According to ωB97M-V//ωB97X-D3(BJ), the gas-phase dissociation Si(OtBu)3 → Si(OtBu)2 + OtBu (remark: not checked against measurements) has a ΔE_diss(0 K) of 2.82 eV.

According to RPBE//rev-vdW-DF2, the reaction Ir(EtCp)(chd)* → Ir(cyclo[C(CHCH3)CHCHCHCH])(chd)* + H* on Ir(211) (chd: 1,3-cyclohexadiene) (remark: this method puts whole depositions too far uphill) has a surface reaction energy ΔE, each adsorbate in its own cell of -1.09 eV.

At the ωB97M-V/SMD//B3LYP-D4 level, the aqueous cleavage of the Si-O bond of Si(CH3)3-OSi(CH3)3 by acid hydrolysis with H3O⁺ (3 further explicit waters, etchant at 1 mol/L, direct path with no adduct) (remark: this method missed its lab check; the change with temperature is unreliable; a structure keeps a stray imaginary mode; probably too high, as the hydronium must stay beside the bond) shows a maximum Gibbs energy rise from the reactants or any minimum to a later transition state at 80 °C of 92.4 kJ mol⁻¹, a log10 of the per-bond transition state theory rate in s⁻¹ at 80 °C in 1 M etchant of -0.8, a maximum Gibbs energy rise from the reactants or any minimum to a later transition state at 160 °C of 105.2 kJ mol⁻¹ and a log10 of the per-bond transition state theory rate in s⁻¹ at 160 °C in 1 M etchant of 0.3.

At the harmonic transition-state theory on RPBE//rev-vdW-DF2 level, the reaction Al(CH3)2* + MoF6* → Al(CH3)2F* + MoF5* on Mo(110) (remark: an adsorbed state has a lower form, perhaps behind a barrier; only an estimate, as no saddle converged) shows a lg(k_f/s⁻¹) at 200 °C, site-normalised, unit coverages of 11.9, a lg(k_f/s⁻¹) at 300 °C, site-normalised, unit coverages of 11.9 and a lg(k_f/s⁻¹) at 400 °C, site-normalised, unit coverages of 11.9.

According to rev-vdW-DF2//r2SCAN+rVV10, the reaction CH3* + H* → CH4(g) (recombinative desorption) at two bonded surface atoms (Ga-CH3 and N-H) on otherwise clean GaN(10-10), with one Al atom in the nearest like top site that isn't bonded to the site (1.32 nm² cell) (remark: not checked against measurements) has a ΔE to the non-interacting products (reaction energy) of 1.50 eV, a ΔE(ads. products), pre-desorption reaction energy of 1.31 eV and an energy needed to release the adsorbed product into the gas phase of 0.19 eV.

At the LDA level, P21/c Hf0.5Zr0.5O2 co-doped with 12.5% V on the cation sublattice and 6.25% N on the anion sublattice (stress-free, one quasi-random Hf14Zr14V4O60N4 cell) (remark: not checked against measurements) shows a direction-averaged optical permittivity of 5.62.

At the HISS + one-dimensional multiphonon theory with HSE06 coupling level, a phosphorus-for-oxygen substitution (PO) in InGaZnO4 (IGZO) in P2/m, no. 10 (with its cations ordered, on the O site with 2 Ga + 2 Zn neighbours at a mean 2.03 Å, net spin 1 μB at charge +2 and 0 μB at charge +1) (remark: one charge is never the lowest (negative U); other routes probably dominate; such values missed their lab check badly, and real capture can be far faster) shows a direct multiphonon electron capture cross-section at room temperature, charge state +2 of 3.2e-18 cm².

According to r2SCAN+rVV10, a 6-atom Cu cluster on Si(100)-(2×1), with one NH2 and one H on each dimer, and every NH2 on the same side of the row (remark: this method missed its lab check; reactions weren't searched for, so a lower one may exist) has a relative energy of the surface-bond-cleaving geometry versus the lowest-lying intact geometry of -0.59 eV.

According to HSE06, N on O's site in amorphous In-Zn oxide (In:Zn = 2:1) (at an O site originally bonded to Zn at 2.09 Å, In at 2.15 Å, In at 2.17 Å, In at 2.21 Å, Fermi level at the conduction band minimum, against ½N2 and ½O2) (remark: a learned potential made the glass; not checked against measurements, and a related check on crystals missed; a single hole may be bound too weakly; one site in one model) has a formation energy at charge 0 of 4.67 eV.

According to HISS, interstitial oxygen in amorphous indium gallium zinc oxide (In:Ga:Zn = 5:1:6) (at a site where it rests at charge 0 as a peroxide ion, with O bonded to Zn at 2.15 Å, In at 2.26 Å, Zn at 2.45 Å, and O bonded to Zn at 2.01 Å, In at 2.23 Å, Ga at 2.32 Å, Fermi level at the conduction band minimum, against ½O2) (remark: a learned potential made the glass; not checked against measurements, and a related check on crystals missed; a single hole may be bound too weakly; one site in one model; includes a lasting rearrangement of the glass) has a formation energy at charge -1 of 0.80 eV.

At the ωB97M-V//ωB97X-D3(BJ) level, the removal of one iodine atom from an isolated RuI2(CO) molecule to leave RuI(CO) (remark: not checked against measurements; a ground state's spin is unsure) shows a ΔE_diss(0 K) of 2.28 eV.

At the rev-vdW-DF2 level, the reaction CH3C(CH2)CH2* + O* → CH3C(CH)CH2* + OH* on the W(110) surface shows a carbon-hydrogen distance in the activated complex (bond being broken) of 1.57 Å, a H-O separation at the saddle point for the nascent bond of 1.22 Å, a rigid-slab imaginary frequency at the first-order saddle point, given as a positive number of 1399 cm-1, a transition-state net Bader charge of the adsorbate of -1.91 e and a zero-point energy correction to the forward activation energy of -0.13 eV.

According to ωB97M-V//ωB97X-D3(BJ), gaseous HO2 (name: hydroperoxyl radical) (remark: not checked against measurements) has a vertical ionization potential of 11.53 eV, an electron affinity (vertical) of 0.41 eV and a vertical photodetachment energy of the anion of 1.35 eV.

At the r2SCAN+rVV10 level, a free-standing Hf0.5Zr0.5O2 slab (parent phase: monoclinic P21/c, orientation: (001), cation layers: 6) (Hf and Zr in alternate planes, with 1 H2O taken up on each face per 27 Å² cell) (remark: not checked against measurements; sensitive to the arrangement of H) shows a mean cation–O bond length for 2-coordinate O on the lower-vacuum-level side of 1.99 Å, a mean Bader (AIM) charge per O atom bonded to 2 cations at the face whose vacuum level lies lower of -1.24 e, a mean cation–O bond length for 3-coordinate O on the lower-vacuum-level side of 2.11 Å, a mean Bader (AIM) charge per O atom bonded to 3 cations at the face whose vacuum level lies lower of -1.32 e, a mean d(cation–OH) for OH bonded to 2 cations on the face with lower E_vac of 2.17 Å and an average partial charge (Bader) on OH attached to 2 cations on the face where the vacuum level is lower of -0.68 e.

According to scalar-relativistic ωB97M-V, a free pair of neutral phosphorus and barium atoms (lowest electronic state found, relative to the separate atoms) (remark: not checked against measurements) has an interaction energy ΔE_int at 0.6 Å of 882.2 eV, an interaction energy ΔE_int at 0.7 Å of 533.6 eV, an interaction energy ΔE_int at 0.8 Å of 341.1 eV, an interaction energy ΔE_int at 0.9 Å of 231.6 eV, an interaction energy ΔE_int at 1 Å of 161.5 eV and an interaction energy ΔE_int at 1.1 Å of 111.6 eV.

At the HSE06 (relaxed in HSE06) level, H_O (one H on an O site) in amorphous In2O3 (mean over sites) (remark: a learned potential made the glass; not checked against measurements) shows a reaction energy per H for filling the vacancy from H2 gas (negative = favorable), charge state +2 when empty and +1 when filled, Fermi level at the CBM of 0.23 eV.

At the HSE06 level, a vacancy of Sb beside a vacancy of Sb in free-standing monolayer antimonene (buckled honeycomb) (remark: depends on the cell's size; not checked against measurements) shows an energy of formation when neutral, from solid antimony of 1.99 eV and a formation energy when neutral (with Sb from the monolayer itself) of 2.11 eV.

At the PBE0-D3(BJ)//ωB97X-D3(BJ) level, the NH2⁻ + SbH2 fragmentation channel in DEA to gaseous SbH2(NH2) (remark: not checked against measurements) shows a minimum energy thermochemically required for the reaction at 0 K of 1.94 eV.

According to r²SCAN, substitutional Si on the Al site at the Σ5 (310)[001] symmetric tilt grain boundary in L1₂-ordered Al3Sc (one solute atom per 1.06 nm²) (remark: not checked against measurements) has a change in ideal work of separation per segregant atom, Rice-Wang thermodynamic model, segregant at its most favourable site on either fracture surface (negative if embrittling) of -0.27 eV, a work of separation with solute minus that without, per area (solute at the most stable site of either fracture surface) of -0.04 J m-2 and a surface binding energy of the solute with respect to a substitutional site in bulk Al3Sc, most stable site on either fracture surface, negative for binding of -0.82 eV.

According to r2SCAN+rVV10, a Pca2_1 HfO2 (111) slab in vacuum (5 cation layers) (polar axis c, with 2 × (F⁻ added on the positive face and O replaced by F on the negative face) per 45 Å² cell) (remark: not checked against measurements; includes the effect of the field from its faces' net charge) has a surface excess energy per unit area, averaged over the top and bottom surfaces and referenced to the crystal and free HF and H2O at 0 K of 0.646 J m-2, an energy above the monoclinic bulk (space group P21/c), with HF and H2O referenced to the free molecules at 0 K of 225.8 meV per cation and a formation energy per surface charge pair from the bare film and HF, with H2O as byproduct (negative values are favorable) of -3.132 eV.

According to PBEsol on rescaled r2SCAN geometries, fluorine trapped by the oxygen vacancy in IrO2 (iridium dioxide) in P42/mnm, no. 136 (F next to 3 Ir and 1 O) (remark: not checked against measurements) has an interstitial F–vacancy binding energy without zero-point correction (positive = attractive) of 4.78 eV and an E_b(F–vacancy) for interstitial F (positive = bound, incl. r²SCAN ZPE) of 4.79 eV.

At the binary-encounter-Bethe (BEB) theory on Hartree-Fock orbitals with an ωB97M-V threshold level, gaseous GaMe2(SiH3) (name: dimethyl(silyl)gallium) (remark: not checked against measurements) shows a 70 eV total electron ionisation (EI) cross-section of 13.6 Å², a 100 eV total electron ionisation (EI) cross-section of 12.9 Å², a 200 eV total electron ionisation (EI) cross-section of 10.1 Å², a 500 eV total electron ionisation (EI) cross-section of 5.94 Å² and a 1000 eV total electron ionisation (EI) cross-section of 3.65 Å².

According to rev-vdW-DF2//r2SCAN+rVV10, the reaction As2(g) → As2* (adsorption of a growth species) on clean GaAs(111)B-2×2 (1.66 nm² cell) (remark: not checked against measurements; a bond of the slab itself opens) has an energy of adsorption (negative when energetically favourable) of -0.92 eV.

At the HSE06 on r2SCAN geometries level, a Zn atom (with a share of the trapped electrons; neighbours O at 2.01, 2.15 and 2.22 Å; nearest metal Ga at 2.45 Å; 1.81 Å from the defect) at an O vacancy (charge 0; the missing O was bonded to 1 In, 1 Ga and 2 Zn; nearest metals Zn at 1.8 Å, Ga at 2.1 Å, In at 2.5 Å, Zn at 2.6 Å and Zn at 2.9 Å) in amorphous In-Ga-Zn oxide (In:Ga:Zn = 1:1:2) (remark: such values missed their lab check; a learned potential made the glass) shows a ⁶⁷Zn quadrupole coupling constant (C_Q) of 40.0 MHz and an asymmetry η_Q of the quadrupole coupling tensor of 0.31.